Simulation summary

1. a-InGaZnO4, O atom (bonded to 1 In, 2 Ga and 1 Zn at 1.85 to 2.40 Å), melt-quench model no. 2, without defects: r²SCAN with semicore states (remark: such values missed their lab check; a learned potential made the glass) ¹⁷O C_Q 3.64 MHz
2. amorphous oxide of In and Zn in the atomic ratio 2:1, O atom (bonded to 4 In at 2.14 to 2.25 Å), melt-quench model no. 2, without defects: r2SCAN meta-GGA (remark: such values missed their lab check; a learned potential made the glass) ¹⁷O C_Q -1.85 MHz, asymmetry parameter of the nuclear quadrupole interaction 0.24
3. a-In–Ga–Zn–O with cation ratio In:Ga:Zn = 3:1:1, O atom (bonded to 2 In and 1 Ga; 3.62 Å from the defect) at interstitial H (charge -1; as a hydroxyl; nearest metals Zn at 2.3 Å, Zn at 2.4 Å, Ga at 2.5 Å, Ga at 2.6 Å and In at 2.6 Å): r2SCAN meta-GGA (remark: such values missed their lab check; a learned potential made the glass; it may ionize in a larger cell; metals trap two of the electrons, and in HSE06 such forms are almost never as stable as charge +1) ¹⁷O C_Q 4.00 MHz, asymmetry parameter of the nuclear quadrupole interaction 0.50
4. amorphous oxide of In and Ga in the atomic ratio 1:1, O atom (neighbours Ga at 1.93 Å (which has 3 O), Ga at 1.93 Å (6 O), In at 2.19 Å (6 O); 3.29 Å from the defect) at an O vacancy holding one H (charge -1; as H on metal; the missing O was bonded to 3 In and 1 Ga; nearest metals Ga at 1.7 Å, In at 1.8 Å, In at 2.5 Å, Ga at 3.6 Å and Ga at 3.7 Å): r2SCAN meta-GGA (remark: such values missed their lab check; a learned potential made the glass; metals trap two of the electrons, and in HSE06 such forms are almost never as stable as charge +1) ¹⁷O C_Q -2.29 MHz, asymmetry parameter of the nuclear quadrupole interaction 0.86